r2SCAN meta-GGA gives BaLa4PtSi4 (Cmcm, #63) a volumetric mass density of 6.17 g/cm3, a decomposition energy (negative if stable) of 47 meV per atom, an E_coh of 5.03 eV atom⁻¹ and a DOS at E_F of 0.59 per eV per atom.

r2SCAN+rVV10 gives CsVF6 (Cmc21) a magnetic moment of 0.00 Bohr magnetons per atom.